First-principles data

Sc5Sb4S (I4/mmm), (110) surface, 11.4 Å film
functional: HSE06 hybrid DFT
remark: doubtful: it includes the strain energy of another functional's geometry
surface energy: 0.46 J/m²